crystal  space group  system  functional  remark  result  experimental value
BaMg2As2O8  R-3, #148  -  LAK  doubtful: it includes the strain energy of another functional's geometry  formation energy -2.43 eV per atom  -
Ni7Ge  P-6m2, #187  -  GGA-PBEsol  without LO-TO splitting  highest Γ-point phonon frequency 304 1/cm  -
ilmenite CdSnO3  R-3  -1.2% uniaxial strain along [1-100]  HSE06  -  CBM effective mass 0.22 m0  -
MnNi2Ga3  P4/mmm, #123  lattice parameters set to MnNi2Al3 values  HSE06  -  magnetic moment 0.00 μ_B/atom  -
Fr3NaBrCl3  Amm2, #38  -  r²SCAN  -  strong-absorption onset (α = 10 μm⁻¹) 5.758 eV; reflectivity R(λ = 589 nm) 6.224 %; refractive index n (λ = 589 nm) 1.665; optical constant k at λ = 589 nm 0.000; refractive index n (λ = 193 nm) 1.998; optical constant k at λ = 193 nm 0.301  -
zinc-blende cadmium sulphide  -  [110]–[001] shear strain: +2.25%  LDA  -  hole eff. mass (directional harmonic avg.) 0.261 m0; strain energy 1.031 meV/atom; shear stress component 0.604 GPa  unstrained CdS (P63mc): hole mass = 0.8 m_e (density-of-states)
ordered Al0.75Ga0.25  Pm-3m, #221  -  AM05  doubtful  average DOS within approximately ±0.2 eV of the Fermi level 0.386 states/eV per atom  -
VMoB2  Amm2, #38  -  r²SCAN  -  V/N 9.7 Å3/atom  -
CdGa4As4Se  Cm, #8  -  r²SCAN  -  calculated bandgap energy 0.73 eV  -
TiNbPt3Al3  Pmm2, #25  -  SCAN  doubtful: it includes the strain energy of another functional's geometry  formation energy -0.86 eV per atom  -
C2H4N2S2  P21/c, #14  under 3 GPa  HSE06+D3(BJ)  doubtful  hole eff. mass (directional harmonic avg.) 2.477 m0  -
Li3Y3Pd2PtSi3  Imm2, #44  -  revTPSS  doubtful  hole eff. mass (directional harmonic avg.) 0.270 m0  -
Hg3ZnS2Se2  P3m1  +0.5% uniaxial strain along [1-100]  Stillinger-Weber (force field)  -  V/N 25.2 Å3/atom  -
SnPSe2  P21/m, #11  -  GGA-PBEsol  -  average DOS within approximately ±0.2 eV of the Fermi level 0.333 states/eV per atom  -
CuO2  R-3m  -  LDA  -  minimum optical phonon frequency ω_min at the Γ point (imaginary modes negative) 273.1 1/cm  -
Ge6S3Se2Te  Cm  -1.2% biaxial strain in the (001) plane  HSE06  -  calculated min. direct gap 0.374 eV  -
ordered GaTe0.5Se0.5  P-3m1, #164  under 8 GPa  HSE06+D3  -  cell length a 3.756 Å; unit-cell parameter c 30.51 Å; density 6.166 g cm⁻³; ⟨dNN⟩ 2.434 Å; smallest first-neighbour distance of selenium 2.432 Å; distance from Se to its farthest first-shell neighbor 2.434 Å  -
Mn4NiGa5  P4/mmm, #123  -  LDA  -  average DOS within approximately ±0.2 eV of the Fermi level 0.521 states/eV per atom; spin polarisation of the electronic states near the Fermi level -24.33 %; maximum local spin moment 2.436 μ_B  -
Sc3RhRu2Ge3  Amm2, #38  -  GGA-PBEsol  -  formation energy -0.89 eV per atom  -
Sc2OsPd  P4/mmm, #123  lattice parameters set to Sc2OsNi values  HSEsol  doubtful  mean Fermi velocity ⟨vF⟩ 6.341 10⁵ m/s  -
SrPdNiGa5  Imm2, #44  -  PBEsol+DMFT  -  maximum PM-phase persistent d-shell moment 0.021 μ_B; largest instantaneous d-shell magnetic moment 0.963 μ_B; quasiparticle mass enhancement 1/Z 1.048  -
Sc5Co4Pd  P4/mmm, #123  -1% (001) biaxial strain  N12  doubtful  strain energy 2.107 meV/atom  -
VAu2  Cmcm, #63  -1.5% strain applied along the [100] axis  GGA-PBEsol  -  distance from Au to its farthest first-shell neighbor 2.795 Å; average Poisson strain 0.549 %  -
YAB (YAl3B4O12)  R32, #155  -  HLE17  doubtful  hole eff. mass (directional harmonic avg.) 8.535 m0  -
C7H5IO2  P21, #4  -  HSE06+D3(BJ)  -  minimum optical phonon frequency ω_min at the Γ point (imaginary modes negative) 26.34 1/cm  -
Ruddlesden–Popper Sr4Ti3O10  -  [110]–[001] shear strain: +3%  rigid-ion Morse (force field)  -  strain energy 2.623 meV/atom; shear stress component 2.203 GPa  -
Co6NiGe2Si2  P3m1, #156  -  mBEEF  -  magnetic moment 0.60 μ_B/atom  -
CePt2Zn3  P6/mmm  -2% biaxial strain in the (0001) plane  PBEsol+SOC  -  magnetic moment 0.01 μ_B/atom  -
YWN3  C2/m, #12  -  MS-PBEl  doubtful: it includes the strain energy of another functional's geometry  formation energy -0.84 eV per atom  -
V4Fe2NiPtSn4  I-4, #82  -  r²SCAN  -  calculated bandgap energy 0.51 eV  -
Fe3Sn2  R-3m, #166  -  PBEsol+DMFT  -  maximum PM-phase persistent d-shell moment 1.477 μ_B; largest instantaneous d-shell magnetic moment 2.164 μ_B; quasiparticle mass enhancement 1/Z 3.592  -
CsLiO8BrCl  R3m, #160  -  evGW0@r²SCAN  -  calculated min. direct gap 7.506 eV; 50th-percentile optical transition energy 16.27 eV  -